First-principles data

With transition-state theory with Eckart tunneling on PBE0-D3(BJ)//ωB97X-D3(BJ), we obtain for the reaction of MoCl3F with HF to form MoCl2F2 and HCl in the gas phase (remark: the same calculation in ωB97M-V missed its lab check on rates) a log10 of the rate constant in cm³ molecule⁻¹ s⁻¹ (100 °C, high-pressure limit) of -19.3, a log10 of the rate constant in cm³ molecule⁻¹ s⁻¹ (200 °C, high-pressure limit) of -18.0, a log10 of the rate constant in cm³ molecule⁻¹ s⁻¹ (300 °C, high-pressure limit) of -17.1 and a log10 of the rate constant in cm³ molecule⁻¹ s⁻¹ (400 °C, high-pressure limit) of -16.4.